DFT results

According to LAK on r2SCAN geometries, an O atom (bonded to 2 In and 2 Ga at 1.89 to 2.47 Å) in amorphous In-Ga-Zn-O (In:Ga:Zn = 3:1:1) (no defects, quench #4) (remark: such values missed their lab check; a learned potential made the glass) has a ¹⁷O C_Q of 3.38 MHz. At the LAK on r2SCAN geometries level, an O atom (of a hydroxyl; neighbours Zn at 1.93 Å (which has 4 O), Zn at 2.04 Å (4 O), In at 2.23 Å (6 O); H at 0.999 Å; 1.0 Å from the defect) at interstitial H (charge -1; as a hydroxyl; nearest metals Ga at 2.3 Å, Zn at 2.5 Å, Zn at 2.6 Å, In at 3.0 Å and Zn at 3.1 Å) in amorphous InGaZnO4 (cooled at 3 K/ps) (remark: such values missed their lab check; a learned potential made the glass; it may ionize in a larger cell; metals trap two of the electrons, and in HSE06 such forms are almost never as stable as charge +1) shows a ¹⁷O C_Q of -4.66 MHz and an asymmetry parameter η of the electric field gradient tensor of 0.22. According to r2SCAN with semicore states, an O atom (bonded to 1 In and 2 Ga at 1.83 to 2.12 Å) in amorphous In-Ga-Zn-O (In:Ga:Zn = 2:1:1) (no defects, quench #4) (remark: such values missed their lab check; a learned potential made the glass) has a ¹⁷O C_Q of 3.97 MHz. At the LAK on r2SCAN geometries level, an O atom (bonded to 2 In and 2 Ga at 1.97 to 2.27 Å) in amorphous In-Ga-Zn oxide (In:Ga:Zn = 10:1:1) (defect-free, quenched sample 3) (remark: such values missed their lab check; a learned potential made the glass) shows a ¹⁷O C_Q of 1.70 MHz. According to r²SCAN, an O atom (bonded to 1 In, 1 Ga and 2 Zn at 1.88 to 2.28 Å) in amorphous In-Ga-Zn-O (In:Ga:Zn = 1:1:2) (no defects, quench #2) (remark: such values missed their lab check; a learned potential made the glass) has a ¹⁷O C_Q of -3.68 MHz and an asymmetry parameter η of the electric field gradient tensor of 0.51. At the LAK on r2SCAN geometries level, an O atom (bonded to 2 In and 1 Zn; 3.21 Å from the defect) at an O vacancy holding one H (charge +1; as H on metal; the missing O was bonded to 3 In and 1 Zn; nearest metals Zn at 1.8 Å, In at 2.1 Å, In at 2.3 Å, In at 2.6 Å and In at 3.4 Å) in a-InZnO (In:Zn = 2:1) (remark: such values missed their lab check; a learned potential made the glass) shows a ¹⁷O C_Q of 2.56 MHz. According to HSE06 on r2SCAN geometries, an O atom (bonded to 1 In and 2 Ga; 3.45 Å from the defect) at interstitial H (charge +1; as a hydroxyl; nearest metals Zn at 2.5 Å, Zn at 2.5 Å, Zn at 2.5 Å, Ga at 3.2 Å and Ga at 3.2 Å) in amorphous In-Ga-Zn-O (In:Ga:Zn = 1:2:1) (remark: such values missed their lab check; a learned potential made the glass) has a ¹⁷O C_Q of 6.65 MHz. At the HSE06 on r2SCAN geometries level, an O atom (bonded to 1 In and 3 Ga at 1.90 to 2.36 Å) in amorphous In-Ga-Zn-O (In:Ga:Zn = 4:2:3) (no defects, quench #3) (remark: such values missed their lab check; a learned potential made the glass) shows a ¹⁷O C_Q of -2.46 MHz. According to r²SCAN, an O atom (bonded to 2 In and 1 Ga; to 2 In and 2 Ga without the defect; 2.07 Å from the defect) at an O vacancy (charge +2; the missing O was bonded to 3 In and 1 Ga; nearest metals In at 2.2 Å, Ga at 2.3 Å, In at 2.3 Å, In at 2.8 Å and Ga at 3.1 Å) in a-InGaO (In:Ga = 3:1) (remark: such values missed their lab check; a learned potential made the glass) has a ¹⁷O C_Q of 6.24 MHz and an asymmetry parameter η of the electric field gradient tensor of 0.34. According to LAK on r2SCAN geometries, an O atom (bonded to 1 In, 2 Ga and 1 Zn; 2.32 Å from the defect) at interstitial H (charge -1; as H on metal; nearest metals Ga at 1.6 Å, In at 1.9 Å, Ga at 2.7 Å, Zn at 3.1 Å and Ga at 3.2 Å) in amorphous In-Ga-Zn-O (In:Ga:Zn = 2:2:1) (remark: such values missed their lab check; a learned potential made the glass; usually not the lowest form at this charge) has a ¹⁷O C_Q of -2.57 MHz. According to LAK on r2SCAN geometries, an O atom (bonded to 3 In; 2.69 Å from the defect) at an O vacancy holding one H (charge +1; as H on metal; the missing O was bonded to 2 In and 1 Ga; nearest metals In at 2.0 Å, In at 2.2 Å, Ga at 2.9 Å, In at 3.3 Å and In at 3.9 Å) in amorphous In-Ga-Zn-O (In:Ga:Zn = 4:1:1) (remark: such values missed their lab check; a learned potential made the glass; includes a lasting rearrangement of the glass) has a ¹⁷O C_Q of 3.13 MHz. According to LAK on r2SCAN geometries, an O atom (bonded to 2 Ga and 1 Zn; 2.87 Å from the defect) at interstitial H (charge +1; as a hydroxyl; nearest metals Ga at 2.5 Å, Zn at 2.6 Å, Zn at 2.6 Å, Zn at 2.7 Å and Zn at 2.7 Å) in amorphous In-Ga-Zn oxide (In:Ga:Zn = 1:3:2) (remark: such values missed their lab check; a learned potential made the glass) has a ¹⁷O C_Q of 4.45 MHz. According to r²SCAN, an O atom (bonded to 1 In, 1 Ga and 1 Zn; 3.04 Å from the defect) at an O vacancy (charge 0; the missing O was bonded to 1 In, 1 Ga and 1 Zn; nearest metals In at 1.1 Å, Zn at 1.8 Å, Ga at 2.9 Å, Zn at 3.1 Å and Zn at 3.3 Å) in amorphous In-Ga-Zn oxide (In:Ga:Zn = 1:1:4) (remark: such values missed their lab check; a learned potential made the glass) has a ¹⁷O C_Q of 4.09 MHz and an asymmetry parameter η of the electric field gradient tensor of 0.68.